Computed values

At the r2SCAN meta-GGA level, Ca3Si4P6 (space group P21/m) shows a volume of 21 Å³/atom.